We ran HSE06 hybrid DFT on Ga<sub>2</sub>ZnY (space group P4/mmm, #123) and found that its elastic-constant Debye temperature T<sub>D</sub> is 366.1 K.
We ran HSE06 hybrid DFT on Sr2Cu (space group Pnnm) and found that its elastic-constant Debye temperature T<sub>D</sub> is 165.2 K.
We ran DFT (PBEsol) on Ca2Mg3Pd2 (space group C2/m) and found that its elastic-constant Debye temperature T<sub>D</sub> is 290.3 K.
When CuGe<sub>2</sub>As<sub>3</sub> (space group Imm2, #44) is calculated with DFT (PBEsol), the elastic-constant Debye temperature T<sub>D</sub> is 306.4 K.
When Sr<sub>2</sub>SiO<sub>4</sub> (space group P2<sub>1</sub>/m, #11) is calculated with revPBE0, the elastic-constant Debye temperature T<sub>D</sub> is 316.4 K.
We ran PET-OMAD-S (machine-learned potential) on AlGa<sub>3</sub>P<sub>2</sub>As<sub>2</sub> (space group Cmm2, #35) and found that its elastic-constant Debye temperature T<sub>D</sub> is 362.0 K.
We ran DFT (PBEsol) on LuSbO4 (space group Cmmm) and found that its elastic-constant Debye temperature T<sub>D</sub> is 467.6 K.
We ran DFT (PBEsol) on CdK<sub>2</sub>Rb<sub>2</sub>Sb<sub>2</sub> (space group R-3m, #166) and found that its elastic-constant Debye temperature T<sub>D</sub> is 127.9 K.
We ran DFT-LDA on Ca4BiTe2I (space group I4/mmm) and found that its elastic-constant Debye temperature T<sub>D</sub> is 235.9 K.
When Al<sub>2</sub>B<sub>3</sub>P<sub>5</sub> (space group Imm2, #44) is calculated with DFT (PBEsol), the elastic-constant Debye temperature T<sub>D</sub> is 743.2 K.
We ran MACE-MPA-0 (machine-learned potential) on AgGeNO (space group Pmc2<sub>1</sub>, #26) and found that its elastic-constant Debye temperature T<sub>D</sub> is 334.9 K.
When AlGa<sub>3</sub>N<sub>3</sub>Sb (space group Amm2, #38) is calculated with DFT (PBEsol), the elastic-constant Debye temperature T<sub>D</sub> is 414.4 K.
When In<sub>2</sub>La<sub>3</sub> (space group Immm, #71) is calculated with HSE06 hybrid DFT, the elastic-constant Debye temperature T<sub>D</sub> is 194.1 K.
When CaSr2As2 (space group P-3m1) is calculated with DFT-LDA, the elastic-constant Debye temperature T<sub>D</sub> is 226.1 K.
When Nb<sub>3</sub>TiB<sub>4</sub> (space group Pmm2, #25) is calculated with HSE06 hybrid DFT, the elastic-constant Debye temperature T<sub>D</sub> is 832.7 K.
When NaICl (space group P1, #1) is calculated with HSE06 hybrid DFT, the elastic-constant Debye temperature T<sub>D</sub> is 113.2 K.